Calculated properties

Calculations on 2H-SiC (P63mc) with GFN1-xTB (tight binding) yield an energy difference ΔE with respect to the R3m phase of 25.82 meV/atom.